According to HSE06 on r²SCAN geometries, a Ga atom (bonded to 6 O; 3.73 Å from the defect) at an O vacancy holding one H (charge +1; as H on metal; the missing O was bonded to 1 In, 1 Ga and 1 Zn; nearest metals Ga at 1.7 Å, Zn at 2.1 Å, In at 2.3 Å, Zn at 2.8 Å and Zn at 3.0 Å) in amorphous InGaZnO4 (a-InGaZnO4) (remark: such values missed their lab check; a learned potential made the glass) has a C_Q(⁷¹Ga) of 9.6 MHz.